InAlPSb [No. 25], ε_biax = -2% in the (001) plane; DFT (LDA); computed lowest direct bandgap 0.378 eV
NiAu2Zn [No. 225]; HISS; bulk modulus 155 GPa
Sn4GeSi3 [No. 160]; BEEF-vdW; enthalpy of formation 0.2 eV per atom
Ag2TlBiI4Br2 [No. 1]; MN15-L; computed lowest direct bandgap 2.548 eV
A15 Zr3Sn; DFT (PBEsol); enthalpy of formation -0.4 eV per atom
Na2SiGeH6 [No. 6]; DFT (r2SCAN); hole effective mass mh* harmonically averaged over directions 0.714 m₀
In5Ga2Sb3As4 [R3m], -2.4% uniaxial strain along [0001]; r2SCAN+D3(BJ); average volume per atom 29 A^3/atom
Ca2ZnGa [No. 225], with the lattice vectors of Ca2AuGa; vdW-DF3-opt1; wavenumber of the lowest-lying optical phonon at the Brillouin zone centre (negative if imaginary) 84.47 cm-1
Bi2O2S [No. 58]; DFT (r2SCAN); first-shell S bond distance (max.) 3.922 angstrom
Tl4SSe [C2/m]; LDA (VWN); density of states N(E) averaged over approximately EF ± 0.2 eV 0.059 states/eV per atom
ferroelectric LiNbO3 [No. 161]; r2SCAN+D3(BJ)-ATM+SOC; computed lowest direct bandgap 4.048 eV [lab value: smallest direct gap = 4.3 eV (single crystal, 298 K, direct transition)]
RbBa2TlI6 [R3]; hybrid DFT (HSE06); lattice parameter along the a axis 8.994 angstrom; lattice constant c 23.36 angstrom; ρ_calc 4.037 g/cc; mean nearest-neighbor separation 3.474 angstrom; mean nearest-neighbour (NN) distance of barium for a coordination number of 6 3.458 angstrom
MgPd2Ag3 [No. 191]; DFT (r2SCAN); average volume per atom 19 A^3/atom
Nb3WB4 [No. 8]; PET-OMat-S (machine-learned potential); bulk modulus 274 GPa
NbS [No. 187]; DFT (r2SCAN); density of states N(E) averaged over approximately EF ± 0.4 eV 0.590 states/eV per atom
CdSnSb2 [No. 122], ε_biax = +1.2% in the (100) plane; N12-SX; computed energy band gap 0.0 eV